Calculations on tripotassium vanadate (Pnma) with derived from the study of a defect (r²SCAN, against HSE06's band edges), and from the study of self-trapping (r²SCAN, with the carrier's self-interaction removed) yield a reaction energy for replacement of a hole by a proton of -1.38 eV.

With r2SCAN, we obtain for a SrCa$_{3}$P$_{2}$I$_{2}$(10$\bar{1}$4) slab (R$\bar{3}$m) a specific surface energy of 0.74 J/m².

Calculations on KAl$_{5}$O$_{2}$N$_{4}$ (I$\bar{4}$m2) with G0W0 from r²SCAN yield a calculated G0W0 band gap of 6.10 eV.

With RPBE, we obtain for a Zr$_{2}$CO(100) slab (Fd$\bar{3}$m) a RPBE-calculated nitrogen adsorption energy ΔE_N* of -0.45 eV.

Calculations on Ba$_{11}$As$_{4}$Se$_{5}$ (C2) with r2SCAN yield an atomic volume of 36.4 A^3/atom.

Calculations on Ti$_{2}$Ru$_{5}$OsAl$_{4}$ (P$\bar{3}$m1) with SCAN yield a ΔE$_{f}$ of -0.88 eV/atom.

Calculations on Li$_{2}$TlZn$_{4}$GaS$_{8}$ (P$\bar{4}$2m) with the study of doping limits (r²SCAN+rVV10, against HSE06's band edges) yield a p-type doping limit above the VBM of 0.95 eV, an n-type doping limit below the CBM of 1.05 eV and a minimum of the electron and hole doping limits of 0.95 eV.

Calculations on NaMg$_{2}$Zr$_{5}$N$_{4}$ (P$\bar{3}$m1) with r2SCAN yield an area fraction of the dominant facet family in the Wulff shape of 56 %, a crystal elongation from the Wulff construction of 1, an equilibrium morphology sphericity of 0.75 and an E$_{form}$ (5 nm NP) of -1.140 eV/atom.